{"formula": "amorphous SiO2 with 4.1 Si-CH3 groups/nm²", "case": "surface Si atom (bonded to 3 O, and to O of the adsorbate; 1.5 Å below the adsorbate-free surface's top heavy atom) beside reacted EtCOOH (turned into C4H9O2 (with CH3 from the slab, on Si)), coverage 0.69 × 10¹⁴ cm⁻²", "xc": "r2SCAN+rVV10", "remark": "one small patch, and a learned potential made the glass; other products may be lower", "shortest Si-O bond distance [Å]": 1.61, "longest Si–O bond length [Å]": 1.66, "Si–O bond length to the adsorbate [Å]": 1.62}